{"formula": "Y₄RuCu₂Zn", "sg": "R3̄m, No. 166", "xc": "DFT-r2SCAN", "shear modulus G [GPa]": 35.4, "tensile modulus [GPa]": 92.7, "ν": 0.31, "crystal density [g cm⁻³]": 6.44, "inverse volume compressibility [GPa]": 80.9, "AU": 0.05}
{"formula": "Hf4Cu2AsP", "sg": "Pm", "xc": "DFT-r2SCAN", "(ρλ)_max (worst transport axis) [×10⁻¹⁶ Ω m²]": 37.5}